We ran SevenNet-0+D3(BJ) (machine-learned potential) on Ga3In5S3Se5 (Pm) ((001)-plane biaxial strain: +2%) and found that its strain energy is 6.087 meV atom⁻¹ and its avg. in-plane stress (+ = tension) is 1.745 GPa.

When W2TeO9 (P4/mmm) (+2% biaxial strain in the (001) plane) is calculated with DFT (r2SCAN) (remark: doubtful), the strain energy is 20.67 meV atom⁻¹.

We ran DFT (r2SCAN) on MgO5SiSn (Amm2) (under uniaxial strain of +1.6% in the [001] direction) and found that its strain energy is 1.870 meV atom⁻¹ and its uniaxial stress (+ tensile, − compressive) is 3.351 GPa.

We ran SevenNet-l3i5 (machine-learned potential) on As2B3GaSb2 (P3m1) (under uniaxial strain of -1.6% in the [0001] direction) and found that its strain energy is 2.506 meV atom⁻¹ and its uniaxial stress (+ tensile, − compressive) is -2.793 GPa.

When Pt3Fe (Cmmm) (+4.5% biaxial strain in the (001) plane, other dimensions held) is calculated with MEAM (force field), the strain energy is 85.78 meV atom⁻¹ and the avg. in-plane stress (+ = tension) is 18.81 GPa.

When Mg3S7SeZn5 (P3m1) ((11-20)-plane biaxial strain: +2%) is calculated with DFT (PBEsol), the strain energy is 5.645 meV atom⁻¹ and the avg. in-plane stress (+ = tension) is 2.282 GPa.

We ran DFT (PBE) on WMoIrPt (Pmm2) (-2% uniaxial strain along [001]) (remark: doubtful) and found that its strain energy is 9.309 meV atom⁻¹.

When Ba2O6SnZr (Fm-3m) ((001)-plane biaxial strain: +2%) is calculated with rigid-ion Morse (force field), the strain energy is 11.46 meV atom⁻¹ and the avg. in-plane stress (+ = tension) is 6.089 GPa.

We ran MEAM (force field) on Co5Fe3 (Pmm2) ((010)-plane biaxial strain: +0.8%) and found that its strain energy is 2.629 meV atom⁻¹ and its avg. in-plane stress (+ = tension) is 4.133 GPa.

We ran PBE+D3(BJ) on InGaS2 (P-6m2) (-1.5% uniaxial strain along [0001]) and found that its strain energy is 0.822 meV atom⁻¹ and its uniaxial stress (+ tensile, − compressive) is -0.660 GPa.

We ran DFT (PBE) on orthorhombic tridymite (SiO2) (C2221) (+2% biaxial strain in the (001) plane) and found that its strain energy is 2.187 meV atom⁻¹ and its avg. in-plane stress (+ = tension) is 1.273 GPa.

We ran DFT (PBEsol) on Sr2Nb2O7 (Cmc21) (-1% biaxial strain in the (100) plane) and found that its strain energy is 1.676 meV atom⁻¹ and its avg. in-plane stress (+ = tension) is -1.677 GPa.

We ran PET-OMAD-S+D3(BJ) (machine-learned potential) on AlGaIn2N4 (Pm) (under +1.8% shear between [001] and [010]) and found that its strain energy is 0.809 meV atom⁻¹ and its τ_shear is 1.142 GPa.

We ran DFT (PBEsol) on an isolated sheet of SeTe3W2 (ε_biax = +1.5% in plane) and found that its strain energy is 6.245 meV atom⁻¹ and its average in-plane stress (tensile positive) is 2.019 N/m.

When an isolated sheet of tin(II) sulfide (+0.8% uniaxial strain along the shortest lattice vector) is calculated with PET-OMat-S (machine-learned potential), the strain energy is 0.197 meV atom⁻¹ and the 2D uniaxial stress σ (positive in tension) is 0.186 N/m.

When GeSi (Ama2) (under uniaxial strain of +1% in the [010] direction) is calculated with DFT (PBEsol), the strain energy is 0.731 meV atom⁻¹ and the uniaxial stress (+ tensile, − compressive) is 1.085 GPa.

We ran PET-MAD-S 1.6 (machine-learned potential) on Cu5Mg3 (C222) (under uniaxial strain of +2% in the [001] direction) and found that its strain energy is 1.573 meV atom⁻¹ and its uniaxial stress (+ tensile, − compressive) is 1.709 GPa.

We ran PBE+D3(BJ) on Hg2IP (R3m) ([11-20] axis strained by +2.4%, remaining dimensions unchanged) and found that its strain energy is 2.996 meV atom⁻¹ and its uniaxial stress (+ tensile, − compressive) is 1.321 GPa.

We ran MACE-MPA-0 (machine-learned potential) on cubic Laves phase Ir2Sr ((001)-plane biaxial strain: -1%) and found that its strain energy is 2.687 meV atom⁻¹ and its avg. in-plane stress (+ = tension) is -2.252 GPa.

When CN2Nb2Ti (P3m1) (under uniaxial strain of -2.4% in the [11-20] direction) is calculated with SevenNet-l3i5 (machine-learned potential), the strain energy is 5.618 meV atom⁻¹ and the uniaxial stress (+ tensile, − compressive) is -7.094 GPa.

When As2GaIn (Aem2) (under uniaxial strain of -0.5% in the [001] direction) is calculated with DFT (PBEsol), the strain energy is 0.128 meV atom⁻¹ and the uniaxial stress (+ tensile, − compressive) is -0.254 GPa.

When Ge2N4Si (R3m) ((0001) biaxial strain, ε∥ = +1.5%, ε⊥ = 0) is calculated with PET-OMat-S (machine-learned potential), the strain energy is 8.096 meV atom⁻¹ and the avg. in-plane stress (+ = tension) is 8.665 GPa.

We ran rigid-ion Morse (force field) on BaSrTi2O6 (Cm) (+3% biaxial strain in the (001) plane) (remark: doubtful) and found that its strain energy is 14.97 meV atom⁻¹ and its avg. in-plane stress (+ = tension) is 6.109 GPa.

When Al4As3InP2 (R3m) (under uniaxial strain of +1% in the [0001] direction) is calculated with GFN1-xTB (tight binding), the strain energy is 0.709 meV atom⁻¹ and the uniaxial stress (+ tensile, − compressive) is 1.014 GPa.